Computed values

mattagamite (cobalt ditelluride)
functional: r²SCAN
elastic shear modulus: 45 GPa
Young's modulus: 113 GPa

PtTbGe (space group Pnma)
functional: r²SCAN
elastic shear modulus: 59 GPa
Young's modulus: 153 GPa

Y3TlF10 (space group Fm-3m)
functional: r²SCAN
elastic shear modulus: 45 GPa
Young's modulus: 117 GPa

Al3ZnY2 (space group Fmmm)
functional: r²SCAN
elastic shear modulus: 62 GPa
Young's modulus: 146 GPa